Calculated properties

compound  symmetry  system  functional  calculated energy gap [eV]
tetragonal CsLi₂SeCl  I4mm  -  LAK  3.91
monoclinic ordered Zr₀.₂₅Ti₀.₇₅Si  Pm  -  HSEsol  0.00
NdSeF  Cmme  on the lattice of NdTeF  DFT-HSE06  1.79
rhombohedral NaYIn₂Br₆  R3  [0001]–[112̄0] shear strain: +5.4%  DFT-HSE06  4.30